{"formula": "scandium zirconium nitride (ScZrN)", "sg": "P-6m2, hexagonal", "xc": "PET-OMat-S (machine-learned potential)", "V/N [Å3/atom]": 16}
{"formula": "Pb2H2O2ClBr", "sg": "P3m1, trigonal", "xc": "AM05", "V/N [Å3/atom]": 19}
{"formula": "HgTl2ClF", "sg": "I-4m2, tetragonal", "xc": "LDA", "V/N [Å3/atom]": 27}
{"formula": "CuH4WNS4", "sg": "I-4", "xc": "MACE-MPA-0+D3(BJ) (machine-learned potential)", "V/N [Å3/atom]": 16}
{"formula": "CdHgSTe", "sg": "R3m", "case": "-3.6% biaxial strain in the (10-10) plane", "xc": "r2SCAN+D3(BJ)-ATM", "V/N [Å3/atom]": 29}
{"formula": "magnesium zirconium oxide (Mg2ZrO4)", "sg": "Imma, orthorhombic", "xc": "r2SCAN+D3(BJ)-ATM", "V/N [Å3/atom]": 12}
{"formula": "SbCu", "sg": "P63/mmc, hexagonal", "xc": "TM", "V/N [Å3/atom]": 19}
{"formula": "BaHBrCl", "sg": "Pm", "case": "-0.5% biaxial strain in the (001) plane", "xc": "MACE-MPA-0 (machine-learned potential)", "V/N [Å3/atom]": 28}